First-principles data

HSE06 run on PbCd4Se5 (Imm2) finished: formation energy = -0.68 eV/atom
mBEEF run on Li2RbSbBr6 (R-3), biaxially strained by -1.6% in the (0001) plane finished: strain energy = 0.383 meV atom⁻¹, mean in-plane stress (negative in compression) = -0.374 GPa
r²SCAN+D3(BJ) run on TiZrN2 (Pmma) finished: formation energy = -1.86 eV/atom
optPBE-vdW run on InAgMg (F-43m) finished: compression modulus = 48 GPa
HSE06 run on K3HCl2 (P-3m1) finished: computed band gap = 4.66 eV
PBEsol run on TlLiO2 (P3m1) finished: lattice parameter along the a axis = 3.346 Å, lattice parameter c = 5.312 Å, ρ_calc = 7.845 g/cm³, average nearest-neighbour interatomic distance = 2.033 Å
PBEsol run on Al4InAs4P (R3m) finished: polycrystalline shear wave velocity = 3.074 km s⁻¹, Debye temperature from elastic constants = 356.8 K
PET-OMAD-S (machine-learned potential) run on CsNa2InCl6 (R3) (remark: without LO-TO splitting) finished: highest phonon wavenumber at q = 0 (without LO–TO splitting) = 265 cm-1
OFR2 run on In2PAs (P3m1), +2.4% biaxial strain in the (0001) plane, other dimensions held finished: strain energy = 12.79 meV atom⁻¹, mean in-plane stress (negative in compression) = 3.264 GPa
r²SCAN+D4+SOC run on GaInSeTe (P3m1), biaxially strained by -1.5% in the (0001) plane finished: strain energy = 3.748 meV atom⁻¹, mean in-plane stress (negative in compression) = -1.360 GPa
MACE-MPA-0 (machine-learned potential) run on Al2Ga2P3Sb (R3m), +2.25% shear deformation between [0001] and [1-100] finished: strain energy = 1.181 meV atom⁻¹, τ = 0.741 GPa
HSE06 run on Sn2La4Ca2PN (I4/mmm) finished: volume per atom = 29.1 Å^3/atom
r2SCAN run on Ag4CuAu3As4 (I-42m) finished: formation energy = 0.14 eV/atom
PBEsol run on brannerite-type manganese metavanadate (C2/m) finished: maximum spin magnetic moment on a single atom = 3.855 Bohr magnetons
PBEsol run on AgLaCdCa (P4mm) finished: wavenumber of the lowest-lying optical phonon at the Brillouin zone centre (negative if imaginary) = 76.03 cm-1
PET-OMAD-S (machine-learned potential) run on InGaAl2N4 (Cm) finished: Debye temperature from elastic constants = 593.9 K
PET-MAD-S 1.6 (machine-learned potential) run on Y3Au3Ag3Al2Ga (Imm2), +3.6% uniaxial strain along [001] finished: volume per atom = 19.8 Å^3/atom
PET-OMat-S (machine-learned potential) run on NaCdP (P63/mmc) finished: formation energy = -0.28 eV/atom
evGW0@r²SCAN run on ZnSr2O3 (Immm) finished: computed lowest direct band-gap energy E_dir = 4.221 eV
HSEsol run on 2H-CuScO2 (P63/mmc), at 2.5 GPa finished: computed band gap = 3.63 eV; vs experimental value: CuScO2 (phase not stated) at ambient pressure: band gap = 3.5 eV
OFR2 run on Ni3Zn (Pm-3m) finished: volume per atom = 10.9 Å^3/atom
PBEsol run on VZnAgSO3 (P1) finished: volume per atom = 16.4 Å^3/atom
BLYP run on YTaN2 (R-3m) finished: volume per atom = 12.7 Å^3/atom
r2SCAN run on InHfN2 (P4/mmm) finished: longitudinal sound velocity v_l (polycrystalline) = 5.464 km s⁻¹, polycrystalline shear wave velocity = 2.820 km s⁻¹, Debye temperature from elastic constants = 406.5 K
r2SCAN run on ZrNbSn2Sb2 (P4mm), on the lattice of ZrNbGe2Sb2 finished: average nearest-neighbour interatomic distance = 2.812 Å, average distance from the Sn site to its 8 nearest neighbors = 2.795 Å
LMBJ run on Cd2Zn2S3Se (Pmm2) finished: electron band mass = 0.24 mₑ
r2SCAN run on RuNb3 (Fm-3m), at 10 GPa (remark: without LO-TO splitting) finished: highest phonon wavenumber at q = 0 (without LO–TO splitting) = 246 cm-1
DSH run on β-aluminum titanate finished: computed lowest direct band-gap energy E_dir = 6.738 eV
BEEF-vdW run on Zn4S2SeTe (P3m1) (remark: doubtful: the gap is so narrow that the bands may be inverted) finished: electron band mass = 0.11 mₑ
OFR2 run on Ca2Ru2GaSi (P4mm) finished: density of states N(E) averaged over approximately E_F ± 0.4 eV = 0.613 states/eV per atom
r²SCAN+D3(BJ) run on Mg4CsPAs2 (P4/mmm) finished: formation energy = -0.83 eV/atom
HSEsol run on InCu4Sn (F-43m) finished: volume per atom = 14.8 Å^3/atom